Calculated properties

CFHgO3Rb (P-6, #174) | r²SCAN | electronic contribution to the dielectric constant from r2SCAN: 2.95
Cl2K3RbS3 (Pmn21, #31) | r²SCAN | electronic contribution to the dielectric constant from r2SCAN: 3.08
magnesite (magnesium carbonate) (R-3c, #167) | r²SCAN | electronic contribution to the dielectric constant from r2SCAN: 2.65
LuBi2O4I (P4/mmm) | r²SCAN | electronic contribution to the dielectric constant from r2SCAN: 6.03
ClINbS2 (P-1, #2) | r²SCAN | electronic contribution to the dielectric constant from r2SCAN: 5.64
BiKSTe (R3m, #160) | r²SCAN | electronic contribution to the dielectric constant from r2SCAN: 8.77
KSrBiO3 (P-3) | r²SCAN | electronic contribution to the dielectric constant from r2SCAN: 3.56
ordered NaTa0.5Nb0.5O3 (R3, #146) | r²SCAN | electronic contribution to the dielectric constant from r2SCAN: 4.77
KLiI2 (Pna21) | r²SCAN | electronic contribution to the dielectric constant from r2SCAN: 2.90
CaH4I2Si2 (C2/m, #12) | r²SCAN | electronic contribution to the dielectric constant from r2SCAN: 3.94
SbSeI (Pnma) | r²SCAN | electronic contribution to the dielectric constant from r2SCAN: 9.79
AcBO3 (P21/m, #11) | r²SCAN | electronic contribution to the dielectric constant from r2SCAN: 3.25
Hg2SiTe4 (I-4, #82) | r²SCAN | electronic contribution to the dielectric constant from r2SCAN: 11.37
double perovskite LiO6ReSr2 (Fm-3m, #225) | r²SCAN | electronic contribution to the dielectric constant from r2SCAN: 4.41
strontium squarate (P4/m, #83) | r²SCAN | electronic contribution to the dielectric constant from r2SCAN: 3.00
BrCdNO3 (Pc, #7) | r²SCAN | electronic contribution to the dielectric constant from r2SCAN: 3.18
F6Kr2NaTa (Fm-3m, #225) | r²SCAN | electronic contribution to the dielectric constant from r2SCAN: 2.15
GePbS3 (P21, #4) | r²SCAN | electronic contribution to the dielectric constant from r2SCAN: 6.89
RbGaSbH (P3m1) | r²SCAN | electronic contribution to the dielectric constant from r2SCAN: 8.14
SrZn4O5 (Amm2) | r²SCAN | electronic contribution to the dielectric constant from r2SCAN: 4.06
Al2MgSe4 (R-3m, #166) | r²SCAN | electronic contribution to the dielectric constant from r2SCAN: 5.25
cotunnite-type PbBr2 (Pnma) | r²SCAN | electronic contribution to the dielectric constant from r2SCAN: 5.56
Hg3K2Se4 (Ibam, #72) | r²SCAN | electronic contribution to the dielectric constant from r2SCAN: 5.79
BGe2O7Si (P1, #1) | r²SCAN | electronic contribution to the dielectric constant from r2SCAN: 2.61